Calculated properties

Formula & Case & Functional & Remark & Rice-Wang change in the work of separation per solute atom (negative if embrittling) (solute at its most stable site on either fracture surface) [eV] \\
\hline
Ti at the Σ3 (111)[1-10] symmetric tilt grain boundary in fcc Ir & one solute atom per 0.77 nm² & PBEsol & only its sign in r2SCAN was checked against measurements & -0.29 \\
MoSi₂ (C11b), (112)[1-10] symmetric tilt GB, Ru on Si site & Γ = 1/0.82 atoms/nm² & PBEsol & not checked against measurements & 0.12 \\